Q: What does r²SCAN give for Ce5Y2O13 [R3m]?
A: The V/N is 14 Å3/atom.

Task: estimate the r²SCAN result for Zr6Al7 [R-3m].
Answer: V/N 19 Å3/atom

Q: What does r²SCAN give for Li4PuS8Sc3 [R-3m, #166]?
A: The V/N is 19 Å3/atom.

Q: What does r²SCAN give for Mg2Pd5Zn5 [C2/m, #12]?
A: The V/N is 15 Å3/atom.